Calculated properties

Calculations on a Zn atom (bonded to 4 O; 2.27 Å from the defect) at interstitial H (charge -1; as a hydroxyl; nearest metals Zn at 2.3 Å, Ga at 2.3 Å, In at 2.6 Å, In at 2.8 Å and In at 2.8 Å) in low-density a-InGaZnO$_4$ model with ρ = 4.75 g·cm⁻³ with LAK on r2SCAN geometries (remark: such values missed their lab check; a learned potential made the glass; it may ionize in a larger cell; metals trap two of the electrons, and in HSE06 such forms are almost never as stable as charge +1; includes a lasting rearrangement of the glass) yield a ⁶⁷Zn NQCC (C_Q) of 20.1 MHz.